KCa2O6I in R3, neutral missing Ca atom (site 1 of 2), 40-atom simulation cell, with respect to the elemental phases by PET-OMat-S (machine-learned potential) → formation energy E_f 8.8 eV
RbSrCl3 in P4/mbm by TPSS → volume per atom 35 A^3/atom
TaRu3Si2 in P4/mmm by MACE-MPA-0 (machine-learned potential) → C44 71.84 GPa, VRH Poisson's ratio 0.340, v_L (polycrystal) 6.040 km/s, v_t (polycrystal) 2.977 km/s, Debye temperature Θ_D from the average sound velocity 415.1 K
Zr3NbC2N2 in P-6m2, substitutional Sb impurity at the Nb site, sublattice concentration 1/4 by r2SCAN+SOC (remark: doubtful: it includes the strain energy of another functional's geometry) → substitution energy E_sub 7.0 eV
ZrVO4 in P2/c, neutral H in an interstitial position, 24-atom host supercell by PBEsol → density of electronic states g(E) within roughly 0.4 eV on either side of the Fermi level 0.365 states/eV per atom, spin polarisation near the Fermi level 98.63 %, net spin magnetization integrated over the cell 5 Bohr magnetons, largest local magnetic moment (spin contribution) 1.112 Bohr magnetons
Ca2AgAl7 in P-4m2, substitutional Li impurity at the Ag site, sublattice concentration 1/4 by r2SCAN+SOC (remark: doubtful: it includes the strain energy of another functional's geometry) → substitution energy E_sub 0.3 eV
Ti8CN3 in P-4m2, neutral missing Ti atom (site 3 of 4), 24-atom simulation cell, with respect to the elemental phases by PBEsol → formation energy E_f 4.9 eV
Ba2ScSnO6 in Fm-3m, neutral Sn interstitial, 30-atom cell by HSE06 → density of electronic states g(E) within roughly 0.4 eV on either side of the Fermi level 0.051 states/eV per atom